Calculated properties

Ca5Ga2Sb [I4/mcm, tetragonal] / r2SCAN meta-GGA / average volume per atom 29.3 Å³/atom
Cs2Y2NpS6 [C2/m, monoclinic] / r²SCAN+rVV10 shifted to the HSE06 gap / long-wavelength refractive index 2.07 / high-frequency dielectric constant 4.29 / refractive index at 589 nm 2.15 / birefringence in the long-wavelength limit 0.117 / Δn at 589 nm 0.144 / Abbe number (νd) 18
Hg2(HF2)F4 [C2/m, monoclinic] / r2SCAN meta-GGA / unscreened Drude plasma frequency ħω_p 2.38 eV / lowest principal unscreened plasma frequency 0.23 eV / first (lowest) plasmon energy 2.43 eV / interband absorption edge 0.90 eV / photon-energy span of the clear window above the plasmon 2.00 eV / solar absorptance of an opaque sample 72 %
Cu3Zn [Pmmn, orthorhombic] / r2SCAN meta-GGA / average volume per atom 11.9 Å³/atom
InGaF6 [P-31c] / HSE06 hybrid DFT / computed minimum direct band gap 7.00 eV / computed band gap including spin-orbit coupling 6.89 eV
Ca2Pt3As [R-3m, rhombohedral] / r2SCAN meta-GGA / Im ε_inter at ħω = 0.5 eV 103 / Im ε_inter at ħω = 0.75 eV 69 / Im ε_inter at ħω = 1 eV 44 / Im ε_inter at ħω = 1.25 eV 23 / Im ε_inter at ħω = 1.5 eV 15 / Im ε_inter at ħω = 2 eV 12
CsHgHF6 [Cm, monoclinic] / r2SCAN meta-GGA / E_form -1.70 eV atom⁻¹
Sc3NbAl8 [R3m, rhombohedral] / r2SCAN meta-GGA / Bader volume averaged over Sc sites 12.4 Å³ / Bader volume averaged over Nb sites 21.1 Å³ / Bader volume averaged over Al sites 18.7 Å³
Zr3Sn2S8 [C2/m] / HSE06 hybrid DFT / computed energy band gap 1.03 eV
Zr2NbPt9 [P4/mmm, tetragonal] / r2SCAN meta-GGA / Bader volume averaged over Zr sites 11.5 Å³ / Bader volume averaged over Nb sites 11.9 Å³ / Bader volume averaged over Pt sites 17.6 Å³
TiVNi6 [P-6m2, hexagonal] / r2SCAN meta-GGA / volume magnetization μ0M 0.12 T / degree of spin polarisation at the Fermi energy 22 %
MgVF6 [P-1, triclinic] / r²SCAN+U / elastic stiffness constant C11 56.9 GPa / elastic stiffness constant C12 -22.4 GPa / elastic stiffness constant C13 19.6 GPa / elastic stiffness constant C22 58.3 GPa / elastic stiffness constant C23 20.7 GPa / elastic stiffness constant C33 95.9 GPa
K2Mn2CrO6 [C2, monoclinic] / r²SCAN+U / electric field gradient (EFG) Vzz at chromium nuclei 2.32 ×10²¹ V/m² / Cr quadrupolar asymmetry parameter ηQ 0.58 / magnitude of the Cr quadrupole coupling constant 8.40 MHz / highest ν_NQR(Cr) 4.43 MHz
InAsO3 [R3m] / r2SCAN meta-GGA / elastic shear modulus 25.1 GPa / Young's modulus 68.9 GPa / ν 0.37 / crystal density 5.07 g/cc / bulk modulus of elasticity 81.3 GPa / universal anisotropy index A^U 0.96
NaIrCl4 [C2/m, monoclinic] / r²SCAN+rVV10 / electron effective mass parallel to the layers 1.2 mₑ / electron effective mass mn* (density of states) 5.7 mₑ / effective DOS Nc (T = 300 K) 3.4e+20 cm^-3 / gap to the next-higher conduction band 0.63 eV / hole effective mass mh* 2.9 mₑ / effective hole mass in the layer plane 2.1 mₑ
Ni3Zn7 [C2/m, monoclinic] / r2SCAN meta-GGA / nickel 3d occupation number per atom 9.1 / centroid of the occupied Ni 3d PDOS (EF = 0) -1.80 eV / zinc 3d occupation number per atom 10 / centroid of the occupied Zn 3d PDOS (EF = 0) -7.79 eV
CuMnPtS4 [Imma, orthorhombic] / r2SCAN meta-GGA / N_3d(EF) of Cu in states/(eV·Cu atom) 0.042 / N_3d(EF) of Mn in states/(eV·Mn atom) 0.16 / N_5d(EF) of Pt in states/(eV·Pt atom) 0.040 / N_3p(EF) of S in states/(eV·S atom) 0.073
Ba3PtAu [Cmmm, orthorhombic] / r2SCAN meta-GGA / λ_dip (reflectance) 460 nm / reflectance at the local minimum of the reflection spectrum 15 %
PtAu5 [Cmmm, orthorhombic] / r2SCAN meta-GGA / E_form 0.03 eV atom⁻¹
RbLi2BiI6 [R-3] / r²SCAN+rVV10 / effective mass of conduction electrons within the a–b plane 2.3 mₑ / electron effective mass along the c axis 5.6 mₑ
Sc6RhTe2 [P-62m] / r2SCAN meta-GGA / ħω_p 1.99 eV / rms Fermi velocity ⟨v_F²⟩^(1/2) 1.96 ×10⁵ m/s / figure of merit ρ0λ 26.6 ×10⁻¹⁶ Ω m² / minimum plasma frequency 1.46 eV / largest principal value of ωp 2.76 eV / ρλ along the most favorable axis 14.5 ×10⁻¹⁶ Ω m²
AgTeO4 [Pca21] / r2SCAN meta-GGA / elastic stiffness constant C44 23.0 GPa / elastic stiffness constant C55 48.4 GPa / elastic stiffness constant C66 141 GPa
Ca2Pd3Au [R-3m] / r2SCAN meta-GGA / palladium 4d occupation number per atom 9.5 / centroid of the occupied Pd 4d PDOS (EF = 0) -2.71 eV / gold 5d occupation number per atom 9.7 / centroid of the occupied Au 5d PDOS (EF = 0) -4.86 eV
CrNi12Sb3 [P4/mmm, tetragonal] / r2SCAN meta-GGA / Cr spin moment magnitude (with SOC) 2.64 μB / net spin moment with SOC 3.91 μB per formula unit
Hf2AlSi3 [Amm2, orthorhombic] / r2SCAN meta-GGA / N_5d(EF) of Hf in states/(eV·Hf atom) 0.46 / N_3p(EF) of Al in states/(eV·Al atom) 0.11 / N_3p(EF) of Si in states/(eV·Si atom) 0.094
Au4In3Ga [P2/c] / r2SCAN meta-GGA / average Au Bader charge -0.73 e / average In Bader charge 0.75 e / average Ga Bader charge 0.65 e
Fe5NiRh6 [Cmmm, orthorhombic] / r2SCAN meta-GGA / magnetic moment 1.99 μB/atom
Ta3V8Al [P3m1, trigonal] / r2SCAN meta-GGA / computed energy band gap 0.00 eV
Mo3MnB4 [Pmm2, orthorhombic] / r2SCAN meta-GGA / ħω_p 4.53 eV / rms Fermi velocity ⟨v_F²⟩^(1/2) 5.03 ×10⁵ m/s / figure of merit ρ0λ 12.9 ×10⁻¹⁶ Ω m² / minimum plasma frequency 3.93 eV / largest principal value of ωp 5.29 eV / ρλ along the most favorable axis 8.96 ×10⁻¹⁶ Ω m²
Zr4In2CP [P-3m1, trigonal] / r2SCAN meta-GGA / electric field gradient (EFG) Vzz at indium nuclei -25.4 ×10²¹ V/m² / In quadrupolar asymmetry parameter ηQ 0.00 / magnitude of the In quadrupole coupling constant 474 MHz / highest ν_NQR(In) 79.0 MHz / electric field gradient (EFG) Vzz at carbon nuclei 0.06 ×10²¹ V/m² / C quadrupolar asymmetry parameter ηQ 0.00
CeIr2Si2 [P4/nmm] / r2SCAN meta-GGA / E_form -1.13 eV atom⁻¹
HfNb11 [Cmmm, orthorhombic] / r2SCAN meta-GGA / elastic stiffness constant C11 200 GPa / elastic stiffness constant C12 164 GPa / elastic stiffness constant C13 134 GPa / elastic stiffness constant C22 209 GPa / elastic stiffness constant C23 122 GPa / elastic stiffness constant C33 237 GPa